Calculated properties

[PBEsol+D3(BJ)] Ga2SeS (space group R3m), sheet, 2 layers (remark: doubtful): electron affinity = 3.9 eV
[DFT (PBEsol)] zinc metagermanate ilmenite(11-20) surface, d_slab = 7.5 Å: electron affinity = 5.2 eV
[DFT-LDA] PbSnO2 (space group P4/nmm), sheet, 1-layer-thick film (remark: doubtful): electron affinity = 1.9 eV
[HSE06@PBE] ordered AlAs0.75Sb0.25(010) surface (space group Cm), d_slab = 6.2 Å (remark: doubtful: the step to a band edge, which was taken from another method's bands, may not hold here): electron affinity = 4.8 eV
[DFT (PBEsol)] ordered In0.5Ga0.5As(100) surface (space group Pmn21), d_slab = 4.1 Å: electron affinity = 3.7 eV
[HSE06 hybrid DFT] In3As2Sb(100) surface (space group I-4m2), d_slab = 8.8 Å: electron affinity = 3.8 eV
[DFT (PBEsol)] W4S3O5, sheet (remark: doubtful): electron affinity = 3.8 eV
[r2SCAN meta-GGA] Al3PAs2(100) surface (space group I-4m2), d_slab = 5.9 Å: electron affinity = 5.1 eV
[r2SCAN meta-GGA] ordered Mg0.25Zn0.75O(11-20) surface (space group P3m1), d_slab = 4.9 Å: electron affinity = 3.7 eV
[optB88-vdW] monoclinic indium orthotantalate(001) surface, d_slab = 7.8 Å: electron affinity = 4.1 eV
[HSE06 hybrid DFT] Hf3S5Te, sheet: electron affinity = 4.8 eV
[r2SCAN+rVV10] CeCo2Si2(100) surface (space group I4/mmm), d_slab = 3.9 Å: electron affinity = 3.9 eV
[DFT-LDA] indium monoantimonide-I(110) surface, d_slab = 7.0 Å: electron affinity = 4.6 eV [experiment: electron affinity = 4.59 eV (single crystal, (110) face, photoelectric threshold minus gap)]
[HSE06@PBE] WMoS3Te, sheet (remark: doubtful): electron affinity = 4.0 eV
[revPBE] In3PAsSb, (100) film, ~9 Å slab cut parallel to {100} of the tetragonal parent structure, with Bi occupying the outermost As sites: electron affinity = 3.8 eV
[AM05] orthorhombic magnesium germanium nitride(100) surface, d_slab = 5.5 Å: electron affinity = 3.1 eV
[DFT (PBEsol)] Cs2NaScI6 (space group Fm-3m), (110) surface, 12.6 Å film: electron affinity = 3.7 eV
[rev-vdW-DF2] Sr2PdO3(001) surface (space group Immm), d_slab = 12.7 Å: electron affinity = 2.8 eV
[r2SCAN+rVV10] ordered PtS0.5Se1.5 (space group Cm), sheet, layer count 2 (remark: doubtful): electron affinity = 5.0 eV
[DFT (PBE)] ZrGeO4 (zirconium orthogermanate) (space group I-4m2), (100) surface, d_slab = 3.9 Å: electron affinity = 4.6 eV
[AM05] ordered Ge0.25Si0.75(100) surface (space group C2/m), 18.9-Å-thick slab passivated with hydrogen: electron affinity = 3.7 eV
[DFT (PBE)] Hg2ZnS2Se (space group P3m1), (11-20) surface, 8.3 Å film: electron affinity = 4.7 eV
[r2SCAN+D3(BJ)] Li2ClF (space group P4/mmm), (110) surface, 11.8 Å film: electron affinity = 0.6 eV
[PBE+D3(BJ)] corundum-type In2O3 (space group R-3c), (0001) surface, 7.3 Å film: electron affinity = 5.0 eV [experiment: In2O3 (Ia-3): electron affinity = 4.5 eV]
[DFT (PBEsol)] baddeleyite-type hafnium(IV) oxide(010) surface, d_slab = 7.7 Å: electron affinity = 1.6 eV [experiment: HfO2 (phase not stated): electron affinity = 2.5 eV]
[HSE06 hybrid DFT] Si3H, sheet, Br substitution at the outermost H sites: electron affinity = 4.2 eV
[PW91] MgBr2 (magnesium dibromide), sheet: electron affinity = 2.7 eV
[PBE+D2] ilmenite-type LiNbO3 (space group R-3), (0001) surface, 9.5 Å film: electron affinity = 2.7 eV [experiment: LiNbO3 (R3c): electron affinity = 1.5 eV]
[PBE+D3(BJ)] CdSbSe3 (space group C2/m), sheet, 1 layer: electron affinity = 4.8 eV
[vdW-DF-C09] BN (boron nitride), C on the N site in a sheet, substituted fraction x = 1/16: electron affinity = 5.2 eV
[HSE06@PBE] monoclinic aluminum orthoniobate(001) surface, d_slab = 6.2 Å: electron affinity = 2.4 eV
[DFT (PBE)] YScInN3, (010) film, about 7 Å thick, orientation given in the ordered crystal's axes, with bismuth in place of the outermost yttrium: electron affinity = 3.0 eV